molybdenite (MoS2) in No. 194, N(S)-Cl(S), 2H polytype, at the measured lattice, charge 0, atom: N with 3 Mo at 1.99 to 2.00 Å, part of the defect
functional: PBEsol ΔSCF on r²SCAN geometries
remark: such values missed their lab check
core-level N 1s binding-energy shift (relative to N on S's site at charge -1): 0.60 eV

Al2SiO5 on GaN(0001), N atom (bonded to 1 Si at 1.70 Å and 3 Ga at 2.02 to 2.08 Å; bonded to the added Si; 1.5 Å into the GaN from the interface at the Ga face (0001) of GaN) at a Ga dangling bond (backed by three N) with Si in place of the Ga (charge +2; 1.4 Å into the GaN from the interface at the Ga face (0001) of GaN) in a stack
functional: r²SCAN ΔSCF on HSE06 geometries
remark: atoms' shifts narrowly missed their lab check; one small model of the interface
core-level N 1s binding-energy shift (relative to the same atom without the defect): 1.77 eV

wurtzite GaN in No. 186, H(i)-Ca(Ga), charge 0, atom: N with 1 H at 1.02 Å, 3 Ga at 2.00 to 2.01 Å and 1 Ca at 2.28 Å, 1.0 Å from the defect
functional: PBEsol ΔSCF on r²SCAN geometries
remark: such values missed their lab check
core-level N 1s binding-energy shift (relative to the perfect crystal): 0.81 eV

bare Mo(110) slab, N atom (bonded to 2 C and Ta) of intact adsorbed Ta(NtBu)(NEt2)3, coverage 0.65 per nm²
functional: PBEsol ΔSCF on r²SCAN+rVV10 geometries
remark: not checked against measurements
core-level N 1s binding-energy shift (relative to N bonded to 2 C and Ta in gaseous Ta(NtBu)(NEt2)3, after adding the adsorbate-free surface's work function): -0.17 eV